Crystal; Symmetry; Method; Result
orthorhombic WGd2O6; P2_12_12_1, #19; r²SCAN and HSE06; "largest shear thickness coupling k2 1.6 %; largest clamped film e31f 0.68 C/m²; largest harvesting figure 2.8 GPa"
tetragonal ordered Hg0.4Cd0.6Se0.2S0.8; I-4m2, #119; r²SCAN+rVV10 and r²SCAN; "largest shear thickness coupling k2 5.2 %; largest clamped film e31f 0.44 C/m²; largest harvesting figure 1.5 GPa"
SrZn(AsO4)(OH); P212121; r2SCAN; "largest shear thickness coupling k2 1.3 %; largest clamped film e31f 0.28 C/m²; largest harvesting figure 0.94 GPa"
BaZn2Ti2O7; Imm2; r2SCAN; "largest shear thickness coupling k2 16.8 %; largest clamped film e31f 1.61 C/m²; largest harvesting figure 19.0 GPa"
γ-Sr2GeSe4; -; r²SCAN+rVV10 and r²SCAN; "largest shear thickness coupling k2 18.9 %; largest clamped film e31f 0.86 C/m²; largest harvesting figure 7.0 GPa"
monoclinic AlCdCuS3; Cm, #8; r2SCAN; "largest shear thickness coupling k2 2.6 %; largest clamped film e31f 0.32 C/m²; largest harvesting figure 1.4 GPa"
orthorhombic IO2F; P2_12_12_1, #19; r²SCAN+rVV10 and r²SCAN; "largest shear thickness coupling k2 22.2 %; largest clamped film e31f 1.00 C/m²; largest harvesting figure 9.8 GPa"
In3PO4; P63; r2SCAN; "largest shear thickness coupling k2 0.1 %; largest clamped film e31f 0.08 C/m²; largest harvesting figure 0.04 GPa"
orthorhombic SrCoAsO5H; P2_12_12_1, #19; r²SCAN+U and HSE06; "largest shear thickness coupling k2 0.3 %; largest clamped film e31f 0.13 C/m²; largest harvesting figure 0.21 GPa"
ZnSnTeO6; P321; r2SCAN; "largest shear thickness coupling k2 0.5 %; largest clamped film e31f 0.31 C/m²; largest harvesting figure 0.87 GPa"
orthorhombic Pr4O8PCl; Pmn2_1, #31; r2SCAN; "largest shear thickness coupling k2 13.5 %; largest clamped film e31f 1.24 C/m²"
cubic Rh5InS8; F-43m, #216; PBEsol+U; "largest shear thickness coupling k2 0.3 %; largest clamped film e31f 0.16 C/m²; largest harvesting figure 0.16 GPa"
Ga2TeSe2; I41md; r²SCAN+rVV10 and r²SCAN; "largest shear thickness coupling k2 0.2 %; largest clamped film e31f 0.10 C/m²; largest harvesting figure 0.1 GPa"
trigonal ZnGeSe2; P3m1, #156; r²SCAN+rVV10 and r²SCAN; "largest shear thickness coupling k2 5.6 %; largest clamped film e31f 0.73 C/m²; largest harvesting figure 2.1 GPa"
monoclinic Cd2HgS3; Cc, #9; r²SCAN+rVV10 and r²SCAN; "largest shear thickness coupling k2 7.8 %; largest clamped film e31f 0.55 C/m²; largest harvesting figure 2.6 GPa"
MgCdO2; I-42d; r2SCAN; "largest shear thickness coupling k2 15.9 %; largest clamped film e31f 0.93 C/m²; largest harvesting figure 11.7 GPa"
monoclinic CaGeSe2; Pm, #6; r²SCAN+rVV10 and r²SCAN; "largest shear thickness coupling k2 10.3 %; largest clamped film e31f 1.22 C/m²; largest harvesting figure 4.8 GPa"
rhombohedral Co3Sb4O6F6; R3, #146; r²SCAN+U and HSE06; "largest shear thickness coupling k2 7.8 %; largest clamped film e31f 0.75 C/m²; largest harvesting figure 5.2 GPa"
tetragonal Zn2GeS4; I-42m, #121; r2SCAN; "largest shear thickness coupling k2 0.6 %; largest clamped film e31f 0.18 C/m²; largest harvesting figure 0.42 GPa"
Cu2GaAlSe4; I-4; r2SCAN; "largest shear thickness coupling k2 0.0 %; largest clamped film e31f 0.05 C/m²; largest harvesting figure 0 GPa"
monoclinic ZnLi2GeO4; Pc, #7; r2SCAN; "largest shear thickness coupling k2 10.3 %; largest clamped film e31f 0.75 C/m²; largest harvesting figure 8.2 GPa"
monoclinic TiMg3SrN4; Cm, #8; r2SCAN; "largest shear thickness coupling k2 1.1 %; largest clamped film e31f 0.41 C/m²; largest harvesting figure 1.3 GPa"
orthorhombic ZnCu2SiTe2Se2; Fmm2, #42; r2SCAN; "largest shear thickness coupling k2 0.2 %; largest clamped film e31f 0.10 C/m²; largest harvesting figure 0.1 GPa"
trigonal AlGaZnF6; P312, #149; r2SCAN; "largest shear thickness coupling k2 8.9 %; largest clamped film e31f 0.66 C/m²; largest harvesting figure 4.6 GPa"
tetragonal NbRhNiO6; P4_2nm, #102; r²SCAN+U and HSE06; "largest shear thickness coupling k2 2.4 %; largest clamped film e31f 2.29 C/m²; largest harvesting figure 10.3 GPa"
tetragonal Cu4La4O4Se3S; P4mm, #99; r2SCAN; "largest shear thickness coupling k2 0.1 %; largest clamped film e31f 0.06 C/m²; largest harvesting figure 0.02 GPa"
orthorhombic MoMgTeO6; P2_12_12, #18; r²SCAN+rVV10 and r²SCAN; "largest shear thickness coupling k2 0.1 %; largest clamped film e31f 0.12 C/m²; largest harvesting figure 0.1 GPa"
tetragonal V2ZrCaO8; I-4m2, #119; r2SCAN; "largest shear thickness coupling k2 0.1 %; largest clamped film e31f 0.12 C/m²; largest harvesting figure 0.08 GPa"
cubic VMn3Se4; P-43m, #215; r²SCAN+U+rVV10 and HSE06; "largest shear thickness coupling k2 1.7 %; largest clamped film e31f 0.13 C/m²; largest harvesting figure 0.25 GPa"
tetragonal AuAg5F8; I-4, #82; r2SCAN; "largest shear thickness coupling k2 5.3 %; largest clamped film e31f 0.37 C/m²; largest harvesting figure 1.5 GPa"
monoclinic TaCrLaCaO6; Pc, #7; r²SCAN+U and HSE06; "largest shear thickness coupling k2 0.5 %; largest clamped film e31f 0.38 C/m²; largest harvesting figure 0.75 GPa"
monoclinic Al10Si2O19; Pm, #6; r2SCAN; "largest shear thickness coupling k2 2.1 %; largest clamped film e31f 0.37 C/m²; largest harvesting figure 2.5 GPa"